Calculated properties

With MACE-MPA-0 (machine-learned potential), we obtain for NaLiO2 in P-6m2 (remark: doubtful: the cell and its end members may not have kept one structure) an energy relative to the composition-weighted average of LiO and NaO in their P-6m2 forms of 165.5 meV per atom.